First-principles data

[r2SCAN+rVV10] C7H20ClO2PSi2 in P-1, No. 2: electron effective mass = 0.79 m0
[r²SCAN] ZrB12H12 in C2/c, No. 15: electron effective mass = 0.86 m0
[r2SCAN+rVV10] TlCdBr2Cl in P4/mmm: electron effective mass = 0.23 m0
[r2SCAN+rVV10] Cs2InBr5 in I4mm, No. 107: electron effective mass = 0.51 m0
[r²SCAN] ZnPtPuO6 in P-31c, No. 163: electron effective mass = 41.00 m0
[r²SCAN] Rb2CaPbF6 in Fm-3m, No. 225: electron effective mass = 2.20 m0
[r²SCAN] Ac2O2(SO4) in C2/c, No. 15: electron effective mass = 0.47 m0
[r2SCAN+rVV10] C16H16FN3O4 in P-1: electron effective mass = 7.00 m0
[r²SCAN] KBa4Ti5O14F in P4/mmm, No. 123: electron effective mass = 0.88 m0
[r2SCAN+rVV10] CaSe2 in C2/c, No. 15: electron effective mass = 0.18 m0
[r2SCAN+rVV10] Ba3InBi3 in P63/m, No. 176: electron effective mass = 0.38 m0
[r2SCAN+rVV10] TlAuI6 in P-1, No. 2: electron effective mass = 0.52 m0
[r2SCAN+rVV10] Rb3Na3CdBr8 in R-3m: electron effective mass = 0.48 m0
[r²SCAN] Na3LaBi2S6 in C2/m, No. 12: electron effective mass = 0.83 m0
[r2SCAN+rVV10] P2N7H12Cl in P-1, No. 2: electron effective mass = 0.50 m0
[r²SCAN] RbCdF3 in R-3c: electron effective mass = 0.46 m0
[r2SCAN+rVV10] RaAt2 in Fm-3m, No. 225: electron effective mass = 0.23 m0
[r²SCAN] Rb2KRhH6 in Fm-3m, No. 225: electron effective mass = 0.64 m0
[r2SCAN+rVV10] C9H16B10N2 in P-1, No. 2: electron effective mass = 3.30 m0
[r²SCAN] NaZn(BH4)3 in P21/c, No. 14: electron effective mass = 1.40 m0
[r2SCAN+U] Y4U2O11 in C2, No. 5: electron effective mass = 28.00 m0
[r²SCAN] LiCdPuO5 in C2/c: electron effective mass = 5.20 m0
[r2SCAN+rVV10] K2SrPaS4 in P2/m, No. 10: electron effective mass = 6.20 m0
[r2SCAN+rVV10] CaAlCl5 in C2/c, No. 15: electron effective mass = 0.53 m0